Computed values

According to PBE0-D3(BJ)//ωB97X-D3(BJ), the gas-phase dissociative ionization e⁻ + RhCp(cod) → RhCp + cod⁺ + 2 e⁻ (cod: 1,5-cyclooctadiene) (remark: not checked against measurements) has a thermochemical threshold energy at 0 K of 11.95 eV.
According to ωB97M-V//ωB97X-D3(BJ), gas-phase CO⁺ formation via e⁻ + FeF(CO) → FeF + CO⁺ + 2e⁻ (remark: not checked against measurements; a ground state's spin is unsure) has a thermochemical threshold energy at 0 K of 15.43 eV.
According to CCSD(T)//ωB97X-D3(BJ), the gas-phase dissociative ionization e⁻ + Te(NMe2) → Te⁺ + NMe2 + 2 e⁻ (remark: not checked against measurements) has a thermochemical threshold energy at 0 K of 10.71 eV.
According to ωB97M-V//ωB97X-D3(BJ), the gas-phase DEA pathway from PtO(OH) to the fragment anion OH⁻ and its neutral counterpart PtO (remark: not checked against measurements) has a thermochemical threshold energy at 0 K of 1.66 eV.
At the B2GP-PLYP-D3(BJ)//ωB97X-D3(BJ) level, the gas-phase dissociative electron attachment e⁻ + RhCp(cod) → Rh(cod) + Cp⁻ (cod: 1,5-cyclooctadiene) (remark: not checked against measurements) shows a thermochemical threshold energy at 0 K of 2.47 eV.
At the r2SCAN-D4//ωB97X-D3(BJ) level, dissociative ionization of gaseous Ga(CF3)3 to Ga(CF3)2⁺ + CF3 + 2e⁻ by electron impact (remark: not checked against measurements) shows a thermochemical threshold energy at 0 K of 10.63 eV.
At the r2SCAN-D4//ωB97X-D3(BJ) level, the gas-phase ion-pair formation e⁻ + 2-C4F6 → CF3CC⁻ + CF3⁺ + e⁻ (parent molecule: hexafluoro-2-butyne) (remark: not checked against measurements) shows a thermochemical threshold energy at 0 K of 10.28 eV.
According to CCSD(T)//ωB97X-D3(BJ), the dipolar dissociation (DD) channel e⁻ + SiClBr → Br⁻ + [SiCl]⁺ + e⁻ (gas phase) (remark: not checked against measurements) has a thermochemical threshold energy at 0 K of 7.72 eV.
At the B2GP-PLYP-D3(BJ)//ωB97X-D3(BJ) level, electron-impact dissociative attachment of InHI gas forming InH and I⁻ (remark: not checked against measurements) shows a thermochemical threshold energy at 0 K of -1.26 eV.
According to B2GP-PLYP-D3(BJ)//ωB97X-D3(BJ), the gas-phase dissociative electron attachment e⁻ + GaCl(NMe2) → GaCl⁻ + NMe2 (remark: not checked against measurements) has a thermochemical threshold energy at 0 K of 0.75 eV.
According to CCSD(T)//ωB97X-D3(BJ), the H-loss channel forming Si(NCO)⁻ in DEA to gaseous SiH(NCO) (remark: not checked against measurements) has a thermochemical threshold energy at 0 K of 1.82 eV.
According to ωB97M-V//ωB97X-D3(BJ), the FeBr⁻ + CO⁺ ion-pair channel of gas-phase FeBr(CO) under electron impact (remark: not checked against measurements) has a thermochemical threshold energy at 0 K of 13.99 eV.
According to ωB97M-V//ωB97X-D3(BJ), the gas-phase ion-pair formation e⁻ + SnMe3 → SnMe2⁺ + CH3⁻ + e⁻ (remark: not checked against measurements) has a thermochemical threshold energy at 0 K of 9.27 eV.
At the r2SCAN-D4//ωB97X-D3(BJ) level, the dipolar dissociation (DD) channel e⁻ + WOBr → O⁻ + [WBr]⁺ + e⁻ (gas phase) (remark: not checked against measurements) shows a thermochemical threshold energy at 0 K of 14.00 eV.
At the B2GP-PLYP-D3(BJ)//ωB97X-D3(BJ) level, the gas-phase dissociative ionization e⁻ + IrO(OH)2 → IrO(OH) + OH⁺ + 2 e⁻ (remark: not checked against measurements) shows a thermochemical threshold energy at 0 K of 15.76 eV.
According to PBE0-D3(BJ)//ωB97X-D3(BJ), the gas-phase dissociative ionization e⁻ + InMe2(SiMe3) → InMe(SiMe3) + CH3⁺ + 2 e⁻ (remark: not checked against measurements) has a thermochemical threshold energy at 0 K of 12.54 eV.
At the B2GP-PLYP-D3(BJ)//ωB97X-D3(BJ) level, the gas-phase EI fragmentation Zr(SiH3)4 + e⁻ → [Zr(SiH3)3]⁺ (rearrangement ion) + SiH3 + 2e⁻ (remark: not checked against measurements) shows a thermochemical threshold energy at 0 K of 7.94 eV.
At the B2GP-PLYP-D3(BJ)//ωB97X-D3(BJ) level, the H-loss channel forming NbH3⁻ in DEA to gaseous NbH4 (remark: not checked against measurements) shows a thermochemical threshold energy at 0 K of 1.43 eV.
At the B2GP-PLYP-D3(BJ)//ωB97X-D3(BJ) level, the gas-phase ion-pair formation e⁻ + BHCl2 → BHCl⁺ + Cl⁻ + e⁻ (remark: not checked against measurements) shows a thermochemical threshold energy at 0 K of 9.16 eV.
At the r2SCAN-D4//ωB97X-D3(BJ) level, the gas-phase dissociative ionization e⁻ + TaF5(SMe2) → TaF5 + Me2S⁺ + 2 e⁻ (remark: not checked against measurements) shows a thermochemical threshold energy at 0 K of 9.37 eV.
At the PBE0-D3(BJ)//ωB97X-D3(BJ) level, the gas-phase ion-pair formation e⁻ + GeCl2(PMe3) → GeCl2⁻ + PMe3⁺ + e⁻ (remark: not checked against measurements) shows a thermochemical threshold energy at 0 K of 7.35 eV.
At the r2SCAN-D4//ωB97X-D3(BJ) level, the gas-phase dissociative electron attachment e⁻ + In(NMe2) → In⁻ + NMe2 (remark: not checked against measurements; an atom's spin-orbit lowering may be too small) shows a thermochemical threshold energy at 0 K of 1.87 eV.
According to ωB97M-V//ωB97X-D3(BJ), the gas-phase ion-pair formation e⁻ + Zr(MeCp)2Me(OMe) → Zr(MeCp)2Me⁺ + OCH3⁻ + e⁻ (remark: not checked against measurements) has a thermochemical threshold energy at 0 K of 8.43 eV.
At the ωB97M-V//ωB97X-D3(BJ) level, the gas-phase ion-pair formation e⁻ + Nb(O)Me3 → NbMe3⁺ + O⁻ + e⁻ (remark: not checked against measurements; unsure, as CCSD(T) disagrees) shows a thermochemical threshold energy at 0 K of 12.89 eV.
According to B2GP-PLYP-D3(BJ)//ωB97X-D3(BJ), the gas-phase dissociative electron attachment e⁻ + La(OMe) → La⁻ + OCH3 (remark: not checked against measurements; an atom's spin-orbit lowering may be too small) has a thermochemical threshold energy at 0 K of 4.74 eV.
According to r2SCAN-D4//ωB97X-D3(BJ), the gas-phase dissociative electron attachment e⁻ + RuMe → Ru + CH3⁻ (remark: not checked against measurements; an atom's spin-orbit lowering may be too small) has a thermochemical threshold energy at 0 K of 2.36 eV.
According to B2GP-PLYP-D3(BJ)//ωB97X-D3(BJ), the gas-phase ion-pair formation e⁻ + HfF3(NH3) → HfF2(NH3)⁺ + F⁻ + e⁻ (remark: not checked against measurements) has a thermochemical threshold energy at 0 K of 9.30 eV.
According to r2SCAN-D4//ωB97X-D3(BJ), the gas-phase dissociative electron attachment e⁻ + TaCl4(acac) → TaCl3(acac)⁻ + Cl (acac: acetylacetonato) (remark: not checked against measurements) has a thermochemical threshold energy at 0 K of 2.16 eV.
According to PBE0-D3(BJ)//ωB97X-D3(BJ), AlCl⁺ formation from gas-phase AlCl2 (e⁻ + AlCl2 → AlCl⁺ + Cl + 2e⁻) (remark: not checked against measurements) has a thermochemical threshold energy at 0 K of 12.24 eV.
According to ωB97M-V//ωB97X-D3(BJ), SeBr3⁺ formation from gas-phase SeBr4 (e⁻ + SeBr4 → SeBr3⁺ + Br + 2e⁻) (remark: not checked against measurements) has a thermochemical threshold energy at 0 K of 8.93 eV.
According to ωB97M-V//ωB97X-D3(BJ), the gas-phase dissociative electron attachment e⁻ + MoMe(CO) → Mo(CO)⁻ + CH3 (remark: not checked against measurements; a ground state's spin is unsure; spin-contaminated) has a thermochemical threshold energy at 0 K of 1.84 eV.
According to PBE0-D3(BJ)//ωB97X-D3(BJ), the gas-phase dissociative electron attachment e⁻ + P(OMe) → P⁻ + OCH3 (remark: not checked against measurements) has a thermochemical threshold energy at 0 K of 2.45 eV.